Computed values

| compound | symmetry | system | method | computed E$_{g}$ [eV] |
|---|---|---|---|---|
| Na$_{2}$TeF$_{6}$ | P-31m, trigonal | - | HSE06 | 5.42 |
| GeSi$_{10}$C | P3m1, trigonal | (11-20) biaxial strain, ε$_{∥}$ = +1.5%, ε$_{⊥}$ = 0 | r²SCAN+rVV10 | 0.00 |